Computed values

BEEF-vdW run on Ag2 Pd3 Pt3 (space group C2/m) (remark: doubtful) finished: energy of mixing from Pd3Ag and Pt3Ag in the Cmmm structure = -4.182 meV/atom